Q: What does DFT-PBEsol give for Ba2BO3Br in P321?
A: The computed band gap is 2.84 eV.

Q: What does PET-OMAD-S (machine-learned potential) give for CsIrS2 (cesium iridium sulfide) in R3m (remark: without LO-TO splitting)?
A: The highest zone-center phonon frequency is 344 cm⁻¹.

Q: What does DFT-r2SCAN give for AlInN2 (aluminum indium nitride) in P-4m2 (+3% strain along [100], no Poisson relaxation)?
A: The lowest optical phonon at the zone centre (negative if imaginary) is 209.2 cm⁻¹, the mean electronic relative permittivity is 5.826 and the long-wavelength refractive index (mean over directions) is 2.414.

Task: estimate the rMS-RPBEl result for Cs2SeF2Br2Cl2 in Fmmm.
Answer: volume 37.8 Å³ per atom

Task: estimate the MS0 result for the Re-Al compound Re2Al in I4/mmm (remark: doubtful).
Answer: mean Fermi velocity 4.939 10⁵ m/s

Q: What does DFT-r2SCAN give for HgZnSSe in P3m1 (+1% (0001) biaxial strain)?
A: The lattice constant a is 4.083 Å, the lattice constant c is 6.787 Å, the density is 6.388 g/cm³, the mean distance to the nearest neighbour is 2.465 Å, the shortest distance from Hg to its first shell of neighbours is 2.527 Å and the longest distance from Hg to its first shell of neighbours is 2.633 Å.

Q: What does DFT-r2SCAN give for Na4Hg4Te3Se in Cm?
A: The hole mass (harmonic mean over directions) is 0.492 m_e, the highest zone-centre vibration of the computed cell is 215.3 cm⁻¹ and the energy of mixing from NaHgSe and NaHgTe in the C2/m structure is 2.489 meV/atom.

Q: What does DFT-HSE06 give for Y2RuCo3 in R-3m?
A: The formation energy is -0.30 eV per atom.